| Crystal | Symmetry | Method | Calculated band gap [eV] | lab value |
|---|---|---|---|---|
| Sc3Si | #194 | PBEsol+SOC | 0.00 | - |
| Au4Al | #87 | HISS | 0.00 | Au4Al (cubic): band gap = 0 eV (metallic, no gap) |